Computed values

We ran ωB97M-V with measured sublimation enthalpies on the reaction 2 MoO2Br2(g) + SiH(CH3)3(g) → Mo(s) + MoOBr2(g) + SiBr2(g) + 3 CO(g) + 5 H2(g) (remark: this method missed its lab check) and found that its enthalpy change of the reaction at 298 K is 5.67 eV.
When the reaction Rh(C2H4)2(acac)(g) + 3/4 chd(g) → Rh(s) + 5/4 C6H6(g) + 2 C2H4(g) + 2 CO(g) + 11/4 H2(g) (acac: acetylacetonate, chd: 1,3-cyclohexadiene) is calculated with ωB97M-V with measured sublimation enthalpies (remark: this method missed its lab check), the enthalpy change of the reaction at 298 K is 1.46 eV.
When the reaction Ti(CH3CH(CH3)O)4(g) + 3/2 [AlH(CH3)2]2(g) → Al3Ti(s) + 4 CH3C(CH3)O(g) + 3/4 C2H4(g) + 2 H2(g) + 9/2 CH4(g) is calculated with ωB97M(2) with measured sublimation enthalpies and rev-vdW-DF2's formation energy of the solid (remark: the same calculation in ωB97M-V missed its lab check), the enthalpy change of the reaction at 298 K is 4.00 eV.
We ran ωB97M-V with measured sublimation enthalpies and rev-vdW-DF2's formation energy of the solid on the reaction Cu(hfac)(vtms)(g) + 3/2 [Al(N(CH3)2)3]2(g) + 7/2 H2(g) → CuAl2(s) + Al(N(CH3)2)2(hfac)(g) + vtms(g) + 7 HN(CH3)2(g) (hfac: hexafluoroacetylacetonate, vtms: vinyltrimethylsilane, SiC5H12) (remark: this method missed its lab check) and found that its enthalpy change of the reaction at 298 K is 3.09 eV.
We ran ωB97M-V with measured sublimation enthalpies and rev-vdW-DF2's formation energy of the solid on the reaction Pt(CH3)2(CO)2(g) + SiH4(g) → PtSi(s) + 2 CO(g) + 2 H2(g) + 2 CH3(g) (remark: this method missed its lab check) and found that its enthalpy change of the reaction at 298 K is 1.35 eV.
We ran ωB97M(2) with measured sublimation enthalpies and rev-vdW-DF2's formation energy of the solid on the reaction Ru(acac)2(CO)2(g) + 1/2 Si2H6(g) → RuSi(s) + 2 CH3CHO(g) + 2 C2H4(g) + 4 CO(g) + 1/2 H2(g) (acac: acetylacetonate) (remark: the same calculation in ωB97M-V missed its lab check) and found that its enthalpy change of the reaction at 298 K is 3.30 eV.
When the reaction 2 Ni(Me-amd)2(g) + SiH3Cl(g) → Ni2Si(s) + 3 HMe-amd(g) + CH3NCCH2(g) + HCN(g) + H2(g) + HCl(g) (HMe-amd: N,N'-dimethylacetamidine, Me-amd: N,N'-dimethylacetamidinate) is calculated with CCSD(T) with measured sublimation enthalpies and rev-vdW-DF2's formation energy of the solid, the enthalpy change of the reaction at 298 K is 0.27 eV.
When the reaction Ru(CH2CHCHCH2)(PhEt)(g) + 12 NH3(g) → Ru(s) + 12 HCN(g) + 20 H2(g) (PhEt: ethylbenzene) is calculated with ωB97M(2) with measured sublimation enthalpies (remark: the same calculation in ωB97M-V missed its lab check), the enthalpy change of the reaction at 298 K is 21.05 eV.